Calculated properties

- aqueous [Mn(C2O4)(OH)(H2O)3]⁻, octahedral, sextet, ligand bound by 2 carboxyl O; ligand, in any protonation state: oxalate: ωB97M-V/SMD//B3LYP-D4 with no outer waters lowest Wiberg bond order from Mn to the ligand's carboxyl O 0.15, highest Wiberg bond order from Mn to the ligand's carboxyl O 0.17, Wiberg bond order from Mn to hydroxide 0.32, Wiberg bond order from Mn to water 0.12